Calculated properties

r²SCAN+rVV10 run on GeH4 adsorbed on H-terminated Si(111), with one H on each top Si atom, coverage 0.87 per nm², intact finished: closest nonbonded contact between adsorbate Ge and surface H = 3.03 Å, maximum adsorption-induced Ge–H bond length change = 0.002 Å
r²SCAN ΔSCF on r²SCAN+rVV10 geometries run on clean α-Al2O3(0001) surface, C atom (in C2H5; bonded to 3 H and C) of reacted ZnEt2 (split into C2H5Zn (on O) and C2H5 (on Al)), coverage 0.73 per nm² (remark: its lab check passed, but had no case like this; other products may be lower) finished: BE(C 1s) relative to E_vac of the surface prior to adsorption (single-line experimental calibration) = 288.95 eV